Computed values

| Compound | Space group | Case | Functional | Result |
|---|---|---|---|---|
| C₅H₁₀N₂NiO₈ | P1̄, #2 | - | r²SCAN+rVV10 | longest distance from Ni to its first shell of neighbours 2.097 Å |
| Ti₅Co₆Ni | Immm, #71 | at 3 GPa | r2SCAN | longest distance from Ni to its first shell of neighbours 2.641 Å; change in volume -1.426 % |
| CoPt₃Ni₂Si₃ | Imm2, #44 | +1% uniaxial strain along [001] | r2SCAN | longest distance from Ni to its first shell of neighbours 2.851 Å; mean transverse strain -0.455 % |
| ZnNi5 | Cmmm | -1.5% uniaxial strain along [100] | PBEsol | longest distance from Ni to its first shell of neighbours 2.508 Å; mean transverse strain 0.588 % |
| Ni₇AgIn₄ | Imm2, #44 | at 2.5 GPa | r2SCAN | longest distance from Ni to its first shell of neighbours 3.003 Å; change in volume -1.659 % |
| Zn₂Ni₁₂CuAg | Cmmm, #65 | -1.5% biaxial strain in the (001) plane | PBEsol | longest distance from Ni to its first shell of neighbours 2.602 Å; strain normal to the (001) plane 1.424 % |
| Pt₂AgNiSi₄ | Pm, #6 | +1.5% biaxial strain in the (001) plane | r2SCAN | longest distance from Ni to its first shell of neighbours 2.964 Å; strain normal to the (001) plane -1.484 % |
| Sc₇Ni₂Te₂ | Imm2, #44 | - | r2SCAN | longest distance from Ni to its first shell of neighbours 3.024 Å |